Relaxed structures from a DFT study of O on As's site at the Al core of the 90° Shockley partial in AlAs (F-43m)

They can include metastable forms and reference structures, such as a clean host or a free molecule. Learned potentials proposed many of the starting structures, and made any amorphous part.

The defect in the dipole's cell (Al288As287O, net moment 1 μB), relaxed in r2SCAN:
576
Lattice="19.6482 -19.728 0.0167 22.0094 19.728 -0.0284 0 0 16.0645" pbc="T T T"
Al 22.73 -16.019 0.012
As 22.635 -13.559 0.009
As 15.677 -13.547 0.012
Al 18.006 -12.729 0.012
Al 24.927 -12.708 0.011
As 10.984 -10.251 0.031
As 17.978 -10.265 0.014
As 24.904 -10.26 0.009
Al 27.215 -9.465 0.002
Al 13.308 -9.384 0.028
Al 20.303 -9.449 0.011
As 20.34 -6.988 0.015
As 27.234 -7.013 0.011
As 13.339 -6.885 0.037
Al 22.662 -6.163 0.012
Al 29.54 -6.212 0.026
Al 8.61 -6.122 0.022
Al 15.71 -6.14 0.019
As 29.596 -3.754 0.022
As 8.524 -3.667 0.025
As 15.847 -3.684 0.011
As 22.78 -3.703 0.016
Al 3.824 -2.861 0.012
Al 18.205 -2.865 0.018
Al 25.101 -2.867 0.005
As 25.439 -0.417 -0.004
Al 1.1 0.419 0.003
Al 20.831 0.422 0.024
As 28.207 2.847 0.001
As 35.473 2.84 0.006
As 21.175 2.87 0.014
Al 23.516 3.706 0.009
Al 16.743 3.793 0.003
As 30.645 6.106 0.035
As 16.773 6.224 0.008
As 23.631 6.168 0.008
Al 19.069 7.016 0.004
Al 25.963 6.988 0.011
Al 32.978 6.976 0.004
As 12.161 9.421 -0.006
As 19.077 9.464 0.007
As 26 9.455 0.004
Al 14.463 10.219 0.029
Al 21.377 10.289 -0.001
Al 28.328 10.281 0.012
As 21.331 12.748 -0.01
As 28.301 12.749 -0.003
Al 16.724 13.484 -0.005
Al 23.638 13.572 -0.011
As 23.522 16.031 -0.026
Al 18.89 16.831 -0.024
As 3.439 -0.413 0.054
As 18.478 -0.414 0.061
Al 14.055 0.661 0.051
Al 30.609 3.608 0.084
As 14.434 12.662 0.067
Al 31.908 -3.018 0.201
Al 11.597 1.118 0.21
As 32.452 -0.606 0.684
As 34.755 -0.614 1.733
As 10.99 2.831 1.904
As 16.979 -16.837 2.009
Al 19.291 -16.01 2.015
As 19.175 -13.553 2.016
As 26.076 -13.55 2.002
Al 14.47 -12.752 2.021
Al 21.486 -12.733 2.016
As 14.471 -10.263 2.022
As 21.455 -10.275 2.016
As 28.345 -10.292 2.009
Al 30.657 -9.527 2.015
Al 9.83 -9.375 2.043
Al 16.812 -9.444 2.024
Al 23.763 -9.45 2.018
As 30.645 -7.096 2.019
As 16.855 -6.973 2.032
As 23.793 -6.995 2.018
As 9.843 -6.866 2.039
Al 19.196 -6.162 2.024
Al 26.105 -6.188 2.015
Al 12.162 -5.954 2.028
As 5.052 -3.663 2.03
As 19.321 -3.7 2.034
As 26.194 -3.728 2.012
As 12.226 -3.388 1.973
Al 35.145 -3.041 2.003
Al 21.661 -2.867 2.022
Al 28.502 -2.928 2.02
Al 14.682 -2.803 1.979
As 28.795 -0.466 1.951
As 21.951 -0.414 2.024
Al 4.634 0.427 2.041
Al 24.295 0.431 1.986
Al 39.339 0.438 1.969
As 4.237 2.873 1.997
As 17.732 2.86 2.029
As 24.673 2.879 2.016
Al 34.185 3.587 2.011
Al 6.51 3.727 1.981
Al 20.05 3.694 2.028
Al 27.047 3.687 2.016
Al 13.242 3.765 1.982
As 34.143 6.09 2.002
As 13.299 6.202 2.009
As 20.17 6.155 2.017
As 27.135 6.161 2.02
Al 8.72 6.997 1.976
Al 15.606 6.976 2.02
Al 22.483 6.995 2.017
Al 29.485 6.967 2.045
As 15.614 9.42 2.032
As 22.524 9.46 2.01
As 29.52 9.463 2.023
Al 17.91 10.248 2.017
Al 24.842 10.293 2.011
As 17.872 12.701 2.013
As 24.818 12.759 2.002
Al 20.161 13.546 2.001
Al 27.14 13.601 2.01
As 20.047 16.005 1.983
Al 22.333 16.85 1.981
As 22.006 19.306 1.981
Al 32.935 -6.306 2.114
Al 7.385 -2.789 2.077
As 14.941 -0.373 2.108
As 7.018 -0.348 2.122
Al 17.333 0.421 2.075
As 31.752 2.776 2.139
As 32.888 -3.871 2.239
Al 31.045 0.4 2.425
As 38.123 -0.421 3.906
Al 27.688 0.408 3.923
Al 35.74 0.417 3.855
As 20.449 -16.849 4.019
Al 22.748 -16.02 4.022
As 15.674 -13.557 4.022
As 22.633 -13.565 4.022
Al 18.003 -12.736 4.022
Al 24.934 -12.748 4.018
As 10.989 -10.261 4.038
As 17.981 -10.273 4.025
As 24.891 -10.298 4.022
Al 20.305 -9.454 4.024
Al 27.196 -9.504 4.02
Al 13.31 -9.383 4.019
As 27.19 -7.066 4.025
As 20.346 -6.994 4.026
As 13.337 -6.881 4.009
Al 29.504 -6.343 4.028
Al 22.665 -6.165 4.024
Al 15.7 -6.106 4.033
Al 8.721 -5.925 4.048
As 29.486 -3.925 4.012
As 36.286 -3.774 4.031
As 22.787 -3.707 4.024
As 15.785 -3.637 4.041
Al 3.805 -2.874 4.025
Al 18.17 -2.859 4.036
Al 25.107 -2.883 4.018
As 3.457 -0.421 4.008
As 25.377 -0.425 4.001
Al 1.135 0.426 3.994
Al 20.837 0.424 4.039
As 14.23 2.749 3.985
As 28.201 2.839 4.043
As 7.621 2.926 3.993
As 21.189 2.872 4.029
As 35.45 2.862 3.996
Al 16.55 3.632 4.02
Al 9.894 3.729 3.957
Al 23.525 3.715 4.021
Al 37.791 3.706 3.98
As 16.696 6.101 4.025
As 9.882 6.177 3.961
As 23.646 6.181 4.022
Al 19.005 6.949 4.021
Al 12.166 7.004 4.01
Al 25.979 7.014 4.022
Al 32.985 6.968 4.017
As 12.153 9.438 4.02
As 19.048 9.41 4.019
As 26.034 9.492 4.017
Al 14.467 10.201 4.044
Al 21.352 10.26 4.017
Al 28.367 10.349 4.022
As 21.319 12.723 4.008
As 28.392 12.85 4.012
Al 16.723 13.497 4.025
Al 23.625 13.557 4.006
As 23.509 16.017 3.991
Al 18.883 16.852 3.976
As 8.818 -3.371 4.057
Al 11.373 -2.363 4.081
As 18.472 -0.409 4.069
Al 13.657 0.249 4.143
Al 30.614 3.624 4.137
As 30.644 6.113 4.076
As 14.451 12.635 4.079
Al 31.7 -3.049 4.244
Al 8.2 0.517 4.154
O 11.95 -0.558 4.335
As 31.177 -0.629 4.761
Al 10.604 0.38 5.252
As 28.881 -0.619 5.8
As 34.823 -0.48 5.894
Al 39.3 0.424 5.926
As 11.018 2.79 5.906
As 16.959 -16.847 6.018
Al 19.28 -16.022 6.024
As 19.167 -13.562 6.032
As 26.08 -13.55 6.027
Al 14.508 -12.713 6.03
Al 21.481 -12.742 6.031
As 21.447 -10.283 6.034
As 28.35 -10.305 6.023
As 14.488 -10.237 6.021
Al 23.757 -9.461 6.027
Al 30.653 -9.512 6.048
Al 9.829 -9.387 6.044
Al 16.826 -9.433 6.029
As 16.869 -6.969 6.026
As 23.78 -7.008 6.034
As 9.844 -6.886 6.044
Al 19.207 -6.158 6.032
Al 26.094 -6.221 6.037
Al 12.183 -6.032 6.024
As 26.163 -3.768 6.036
As 5.033 -3.685 6.024
As 19.338 -3.7 6.028
Al 28.474 -3.041 6.015
Al 21.678 -2.866 6.032
Al 35.127 -2.946 6.018
Al 7.352 -2.79 6.017
As 6.838 -0.379 6.018
As 21.996 -0.415 6.025
Al 4.536 0.426 6.022
Al 24.33 0.436 6.022
As 4.238 2.881 6.011
As 17.713 2.859 6.026
As 24.669 2.886 6.031
Al 6.521 3.727 6.012
Al 13.26 3.721 5.987
Al 20.039 3.692 6.025
Al 27.028 3.703 6.03
Al 34.27 3.698 6.04
As 13.288 6.167 6.008
As 20.164 6.153 6.028
As 27.13 6.172 6.034
As 34.194 6.168 6.022
Al 8.733 6.975 5.981
Al 15.593 6.957 6.032
Al 22.48 6.99 6.026
As 15.612 9.402 6.046
As 22.52 9.454 6.024
As 29.512 9.477 6.034
Al 17.909 10.232 6.026
Al 24.84 10.284 6.022
As 17.88 12.683 6.02
As 24.811 12.748 6.012
Al 20.161 13.552 6.011
Al 27.132 13.585 6.011
As 20.045 16.016 5.987
Al 22.333 16.858 5.992
As 22.007 19.318 5.961
As 30.643 -7.074 6.057
Al 32.946 -6.308 6.097
As 12.269 -3.528 6.064
Al 14.681 -2.81 6.109
Al 17.303 0.423 6.065
Al 29.473 6.992 6.059
As 32.912 -3.87 6.166
As 14.898 -0.359 6.168
As 31.94 2.833 6.152
Al 32.6 0.445 6.427
As 10.256 -0.425 7.637
Al 35.954 0.394 7.874
Al 9.909 3.693 7.936
As 20.443 -16.85 8.032
Al 22.743 -16.02 8.033
As 22.64 -13.56 8.037
As 15.677 -13.549 8.041
Al 18.005 -12.729 8.041
Al 24.934 -12.71 8.021
As 17.978 -10.265 8.042
As 24.906 -10.261 8.034
Al 27.222 -9.476 8.034
Al 13.321 -9.413 8.034
Al 20.304 -9.447 8.042
As 20.345 -6.984 8.045
As 27.237 -7.019 8.046
As 13.363 -6.933 8.012
Al 15.722 -6.154 8.043
Al 22.668 -6.158 8.044
As 36.286 -3.8 8.005
As 22.799 -3.695 8.042
Al 3.826 -2.86 8.036
Al 18.223 -2.868 8.047
Al 25.128 -2.868 8.044
Al 10.844 -2.792 7.985
As 18.543 -0.422 8.011
As 25.55 -0.419 7.967
As 38.264 -0.432 7.963
Al 1.119 0.421 8.019
Al 7.965 0.404 8.02
Al 20.877 0.422 8.021
Al 27.943 0.412 7.958
As 35.471 2.834 8.031
As 7.637 2.869 8.01
As 21.183 2.873 8.032
As 28.24 2.859 8.012
As 14.398 3.008 8.022
Al 23.52 3.71 8.038
Al 37.793 3.713 8.01
Al 16.68 3.758 8.043
As 9.875 6.147 7.973
As 16.754 6.197 8.044
As 23.633 6.171 8.037
Al 12.162 6.974 8.017
Al 19.051 7.004 8.039
Al 25.966 6.987 8.044
Al 32.986 6.979 8.033
As 12.155 9.413 8.029
As 19.069 9.455 8.039
As 26.001 9.453 8.036
Al 21.37 10.286 8.031
Al 28.327 10.281 8.046
As 21.329 12.746 8.022
As 28.302 12.749 8.029
Al 16.723 13.479 8.021
Al 23.636 13.573 8.019
As 23.523 16.033 8.003
Al 18.888 16.831 7.998
As 10.988 -10.254 8.055
Al 29.544 -6.218 8.063
Al 8.611 -6.122 8.059
As 29.605 -3.752 8.061
As 8.523 -3.668 8.053
As 15.871 -3.7 8.056
As 3.469 -0.409 8.053
Al 30.634 3.639 8.115
As 30.649 6.125 8.061
Al 14.462 10.2 8.053
As 14.438 12.641 8.086
Al 31.927 -3.032 8.23
Al 13.973 0.609 8.289
As 32.487 -0.621 8.686
Al 11.661 0.58 9.377
As 34.769 -0.621 9.764
As 12.264 -3.591 9.923
As 16.975 -16.835 10.038
Al 19.289 -16.01 10.04
As 19.174 -13.551 10.046
As 26.073 -13.524 10.02
Al 21.487 -12.73 10.043
As 21.455 -10.271 10.048
As 28.351 -10.317 10.037
Al 30.652 -9.521 10.049
Al 23.765 -9.446 10.045
Al 12.192 -6.071 10.002
Al 35.155 -3.052 10.028
Al 14.705 -2.824 10.033
As 28.86 -0.454 10.024
As 22.024 -0.41 10.02
Al 24.388 0.42 9.997
Al 39.324 0.437 9.985
As 4.234 2.872 10.024
As 10.977 2.896 9.974
As 17.768 2.869 10.045
As 24.695 2.874 10.033
Al 34.187 3.591 10.041
Al 20.073 3.706 10.049
Al 6.492 3.764 9.984
Al 13.236 3.791 10.009
As 27.141 6.145 10.046
As 34.148 6.092 10.032
As 13.299 6.224 10.042
As 20.18 6.165 10.046
Al 8.738 6.963 9.992
Al 22.491 7 10.047
As 22.524 9.463 10.041
Al 17.91 10.255 10.047
Al 24.841 10.291 10.042
As 17.87 12.708 10.043
As 24.812 12.756 10.033
Al 20.159 13.551 10.03
Al 27.132 13.593 10.038
As 20.042 16.01 10.011
Al 22.329 16.853 10.008
As 21.998 19.31 9.989
Al 14.474 -12.752 10.052
As 14.473 -10.266 10.05
Al 9.826 -9.401 10.072
Al 16.814 -9.449 10.055
As 30.639 -7.089 10.062
As 16.861 -6.981 10.062
As 23.797 -6.988 10.05
As 9.841 -6.906 10.064
Al 32.942 -6.335 10.132
Al 19.201 -6.16 10.055
Al 26.111 -6.178 10.05
As 5.032 -3.67 10.059
As 19.343 -3.697 10.062
As 26.215 -3.716 10.053
Al 21.685 -2.86 10.052
Al 28.53 -2.912 10.075
Al 7.358 -2.802 10.089
As 7.016 -0.352 10.139
As 15.275 -0.429 10.084
Al 4.637 0.425 10.052
Al 17.546 0.41 10.066
Al 27.067 3.669 10.053
Al 15.608 6.987 10.051
Al 29.486 6.958 10.081
As 15.615 9.428 10.065
As 29.514 9.447 10.054
As 32.915 -3.915 10.241
As 31.765 2.797 10.156
Al 31.147 0.404 10.437
As 11.816 -0.417 11.681
As 38.124 -0.418 11.937
Al 35.731 0.41 11.906
As 20.44 -16.847 12.047
Al 22.739 -16.016 12.048
Al 24.93 -12.733 12.043
Al 27.202 -9.493 12.041
As 13.338 -6.911 12.045
Al 11.197 -2.778 11.986
As 3.433 -0.42 12.013
As 25.416 -0.419 12.044
Al 1.115 0.426 12.011
Al 14.102 0.4 12.043
As 14.33 2.867 12.001
As 21.216 2.875 12.048
As 35.443 2.858 12.03
As 7.55 3.028 12.033
Al 9.865 3.729 12.008
Al 16.634 3.692 12.043
Al 23.547 3.707 12.047
Al 37.783 3.706 12.015
As 9.879 6.18 12.015
As 23.653 6.174 12.048
Al 12.163 7.015 12.042
As 26.025 9.475 12.046
Al 21.359 10.271 12.049
As 21.317 12.732 12.039
As 28.361 12.808 12.042
Al 23.622 13.56 12.037
As 23.499 16.018 12.022
Al 18.881 16.856 12.009
As 15.671 -13.553 12.06
As 22.633 -13.561 12.05
Al 18.002 -12.737 12.056
As 10.989 -10.275 12.072
As 17.979 -10.273 12.062
As 24.894 -10.284 12.051
Al 20.304 -9.451 12.058
Al 13.313 -9.401 12.058
As 27.2 -7.052 12.056
As 20.345 -6.989 12.063
Al 29.506 -6.289 12.069
Al 22.667 -6.159 12.06
Al 15.7 -6.132 12.066
Al 8.682 -6.01 12.073
As 29.519 -3.868 12.078
As 36.285 -3.77 12.068
As 15.812 -3.667 12.072
As 22.796 -3.7 12.061
As 8.713 -3.488 12.077
Al 3.792 -2.872 12.054
Al 18.196 -2.857 12.063
Al 25.121 -2.872 12.065
As 18.598 -0.417 12.098
Al 20.93 0.42 12.06
Al 27.765 0.374 12.068
As 28.209 2.83 12.083
As 16.728 6.148 12.055
As 30.646 6.101 12.11
Al 19.033 6.976 12.052
Al 25.983 6.999 12.051
Al 32.984 6.958 12.051
As 12.152 9.448 12.053
As 19.057 9.432 12.051
Al 14.468 10.209 12.079
Al 28.355 10.318 12.054
As 14.449 12.641 12.116
Al 16.721 13.503 12.058
Al 31.772 -3.027 12.229
Al 7.97 0.625 12.223
Al 30.615 3.609 12.172
As 31.45 -0.642 12.602
Al 10.287 0.546 13.278
As 28.921 -0.532 13.996
As 34.875 -0.473 13.98
Al 39.298 0.423 13.961
As 4.205 2.881 14.05
Al 13.305 3.745 14.022
As 13.298 6.188 14.037
Al 8.717 7.004 14.01
As 24.803 12.742 14.044
Al 20.161 13.557 14.045
Al 27.122 13.572 14.044
As 20.042 16.02 14.024
Al 22.33 16.861 14.028
As 22.007 19.321 13.994
As 16.954 -16.847 14.052
Al 19.276 -16.022 14.058
As 19.167 -13.561 14.066
As 26.062 -13.515 14.07
Al 14.501 -12.708 14.072
Al 21.481 -12.74 14.063
As 21.449 -10.281 14.066
As 28.347 -10.282 14.053
As 14.479 -10.227 14.076
Al 23.759 -9.456 14.062
Al 30.654 -9.497 14.079
Al 9.826 -9.402 14.077
Al 16.821 -9.435 14.069
As 30.645 -7.061 14.088
As 16.862 -6.972 14.071
As 23.785 -7.002 14.068
As 9.841 -6.906 14.078
Al 32.946 -6.288 14.137
Al 19.2 -6.157 14.071
Al 26.098 -6.2 14.068
Al 12.188 -6.06 14.073
As 26.184 -3.751 14.077
As 5.011 -3.699 14.056
As 19.334 -3.697 14.07
As 12.26 -3.571 14.084
Al 21.675 -2.865 14.067
Al 28.479 -2.918 14.066
Al 35.132 -2.939 14.065
Al 7.321 -2.805 14.065
Al 14.679 -2.815 14.095
As 6.71 -0.405 14.07
As 15.073 -0.378 14.135
As 21.986 -0.414 14.092
Al 4.443 0.419 14.063
Al 17.427 0.42 14.086
Al 24.323 0.427 14.064
As 11.021 2.86 14.057
As 17.761 2.87 14.052
As 24.67 2.879 14.068
Al 20.075 3.698 14.051
Al 27.032 3.697 14.069
Al 34.257 3.687 14.078
Al 6.466 3.773 14.06
As 20.18 6.16 14.058
As 27.128 6.167 14.068
As 34.19 6.161 14.06
Al 15.606 6.978 14.063
Al 22.493 6.991 14.055
Al 29.472 6.977 14.094
As 15.614 9.421 14.084
As 22.523 9.454 14.054
As 29.51 9.462 14.069
Al 17.914 10.243 14.06
Al 24.84 10.278 14.053
As 17.879 12.692 14.055
As 32.914 -3.854 14.204
As 31.932 2.81 14.19
Al 32.615 0.418 14.419
As 10.059 -0.517 15.535
Al 35.988 0.406 15.937
Al 10.851 -2.795 15.995
As 38.289 -0.431 16.014
Al 7.854 0.424 16.04
Al 27.807 0.396 15.962
As 7.623 2.892 16.028
Al 37.794 3.716 16.047
Al 9.864 3.806 16.028
As 9.862 6.229 16.02
As 20.433 -16.851 16.07
As 36.286 -3.797 16.051
As 14.468 3.062 16.054
Al 12.175 6.985 16.051
